DFT results

crystal & symmetry & functional & theoretical bandgap energy [eV] \\
\hline
Ba$_8$Zr$_5$W$_2$O$_{24}$ & Cmmm, orthorhombic & HSE06 & 3.9 \\